First-principles data

PBEsol, quasi-harmonic to first order predicts that CuLiS [P4/nmm] has an α$_{L}$ (directional mean, 300 K, PBEsol) of 28.0 ppm/°C, a GGA-PBEsol mean Grüneisen coefficient at 300 K of 1.95 and an isochoric thermal pressure coefficient at 300 K calculated with the PBEsol functional of 5.38 MPa/K.
PBEsol, quasi-harmonic to first order gives In$_{4}$Pt$_{2}$Y$_{5}$ [Pbam] an α$_{L}$ (directional mean, 300 K, PBEsol) of 11.9 ppm/°C, an average linear thermal expansion coefficient from 300 to 1000 K calculated with PBEsol of 12.2 ppm/°C and a GGA-PBEsol mean Grüneisen coefficient at 300 K of 1.58.